PBE+D3(BJ) run on HfSSe (P-3m1, No. 164) finished: computed minimum vertical band gap = 0.946 eV